DFT results

We ran SOGGA on TiZn5 [P2/m] and found that its volume is 14 Å^3/atom.
We ran HSE12s on Bi1 La2 O2 [I4/mmm, no. 139] and found that its volume is 24 Å^3/atom.